Calculated properties

r2SCAN predicts that Mo4Co4SiGe3 (space group P-43m) has a net spin moment of 0.3 μB per atom.
HLE17 predicts that CaMgV4O10 (space group Amm2) has a net spin moment of 0.2 μB per atom.
LDA predicts that VMnIrRh (space group Pmmm) (+4.5% (001) biaxial strain) has a net spin moment of 0.3 μB per atom.
PBEsol gives ordered FeCu2In0.5Ga0.5 (space group P4/mmm) a net spin moment of 0.6 μB per atom.